crystal; system; method; remark; E_TS relative to the separated reactants [eV]; activation barrier from the adsorbed state [eV]; change in transition-state energy due to the inhibitor (inhibited − uninhibited, most favorable site on each) [eV]
amorphous HfO₂ with 6.7 OH/nm²; "reaction O-H* + Y(MeCp)3 → O-Y(MeCp)2* + MeCpH (Y(MeCp)3 = tris(methylcyclopentadienyl)yttrium) at a full inhibitor layer of (dimethylamino)trimethylsilane (bound by SiMe3(NMe2) + H* → SiC3H9* + C2H7N; 2.5 per nm²), slab cell with a surface area of 1.19 nm²"; ωB97M-V//r²SCAN+rVV10; "not checked against measurements; a surface atom is drawn up, over an unknown barrier; an unconfirmed saddle; one patch of a glass that a learned potential made"; 1.62; 2.70; 2.37